First-principles data

When MgInGaS<sub>4</sub> in P4<sub>1</sub>22, no. 91 is calculated with r2SCAN+rVV10, the E<sub>form</sub> is -1.0 eV/atom. When HoNi4Zn8 in #139 is calculated with r2SCAN, the E<sub>form</sub> is -0.3 eV/atom. We ran r2SCAN on NbRu in Immm (no spin) and found that its E<sub>form</sub> is -0.3 eV/atom. When MoRu4Ga3 in I4/mmm is calculated with r2SCAN, the E<sub>form</sub> is -0.3 eV/atom. We ran r2SCAN+rVV10 on RbDyCdSe3 in Cmcm and found that its E<sub>form</sub> is -1.6 eV/atom. We ran r2SCAN on BaMg2Au3 in Cmcm and found that its E<sub>form</sub> is -0.7 eV/atom. We ran HSE06 on Bi4CrSi5O18 in Pm and found that its E<sub>form</sub> is -2.2 eV/atom. We ran r2SCAN on ZnTa2O6 in Pbcn and found that its E<sub>form</sub> is -2.8 eV/atom. We ran PBEsol on Ta<sub>4</sub>Nb<sub>2</sub>C<sub>5</sub> in C2/m, no. 12 and found that its E<sub>form</sub> is -0.7 eV/atom. We ran r2SCAN+rVV10 on BaCdSbF in P4/nmm, no. 129 and found that its E<sub>form</sub> is -2.0 eV/atom. We ran r2SCAN+rVV10 on NaAg3TiSe4 in P-43m and found that its E<sub>form</sub> is -0.7 eV/atom. When YSc<sub>2</sub>SbTe<sub>3</sub> in P2<sub>1</sub>/m, no. 11 is calculated with r2SCAN+rVV10, the E<sub>form</sub> is -1.4 eV/atom. When LaGa<sub>6</sub> in P4/nbm, no. 125 is calculated with r2SCAN+rVV10, the E<sub>form</sub> is -0.4 eV/atom. When Y<sub>4</sub>In<sub>2</sub>N in I4/mmm, no. 139 is calculated with r2SCAN+rVV10, the E<sub>form</sub> is -0.9 eV/atom. We ran r2SCAN on Y<sub>3</sub>Rh<sub>5</sub>Ga<sub>2</sub> in R-3m, no. 166 and found that its E<sub>form</sub> is -0.9 eV/atom. When AlVW<sub>2</sub>O<sub>8</sub> in P2/c, no. 13 is calculated with r2SCAN+U, the E<sub>form</sub> is -2.4 eV/atom. When U<sub>2</sub>ScNi<sub>9</sub> in R3m, no. 160 (treated as non-magnetic) is calculated with r2SCAN, the E<sub>form</sub> is -0.2 eV/atom. We ran HSEsol on CoTe7Se8O32 in P1 and found that its E<sub>form</sub> is -0.9 eV/atom. When Ba5Sb2O2 in P4/mmm is calculated with r2SCAN, the E<sub>form</sub> is -2.0 eV/atom. When LaIr2Si2 in I4/mmm is calculated with r2SCAN, the E<sub>form</sub> is -1.1 eV/atom. When Cu<sub>2</sub>ZnSnTeSe<sub>3</sub> in Cm, no. 8 is calculated with r2SCAN, the E<sub>form</sub> is -0.4 eV/atom. We ran r2SCAN on Cs<sub>2</sub>RuO<sub>4</sub> in Pnma, no. 62 and found that its E<sub>form</sub> is -1.5 eV/atom. When Sc<sub>2</sub>Zr<sub>3</sub>Ge<sub>4</sub> in Pnma, no. 62 is calculated with r2SCAN, the E<sub>form</sub> is -0.9 eV/atom. When MgNi<sub>4</sub>O<sub>6</sub> in Cmcm, no. 63 is calculated with r2SCAN, the E<sub>form</sub> is -1.4 eV/atom. We ran r2SCAN+rVV10 on GdO(NO<sub>3</sub>) in Aem2, no. 39 and found that its E<sub>form</sub> is -1.8 eV/atom. When Sc2GeSe4 in Fd-3m is calculated with r2SCAN+rVV10, the E<sub>form</sub> is -1.4 eV/atom. When Ca<sub>3</sub>Mg<sub>9</sub>Al<sub>8</sub>Si<sub>12</sub>O<sub>48</sub> in C2, no. 5 is calculated with r2SCAN, the E<sub>form</sub> is -3.2 eV/atom. When YPtAs in P63/mmc is calculated with r2SCAN, the E<sub>form</sub> is -1.4 eV/atom. We ran r2SCAN+rVV10 on Zr4SiC2 in Cmcm and found that its E<sub>form</sub> is -0.9 eV/atom. When Mg<sub>14</sub>HgFeSi<sub>8</sub>O<sub>32</sub> in P-1, no. 2 is calculated with r2SCAN+U, the E<sub>form</sub> is -3.0 eV/atom. When Sr<sub>3</sub>Ga<sub>2</sub>O<sub>6</sub> in R-3, no. 148 is calculated with PBE0, the E<sub>form</sub> is -2.5 eV/atom. When MnFe4Ga in P3m1 is calculated with r2SCAN, the E<sub>form</sub> is 0.0 eV/atom.